* ferroelectric orthorhombic zirconium oxide, P(i): DFT (r2SCAN) (remark: the guest may have taken a host atom's site; this charge state isn't settled) distance from the P atom to its nearest neighbour, Zr (charge -3) 2.38 Å